Computed values

Calculations on LaSc2Si3 (P4/mmm) with DFT (PBEsol) yield a ρλ along the c-axis of 9.169 10⁻¹⁶ Ω m². Calculations on MoNbAl2 (P4/mmm) (same cell size and shape as TiNbAl2) with DFT (PBEsol) yield a ρλ along the c-axis of 9.618 10⁻¹⁶ Ω m².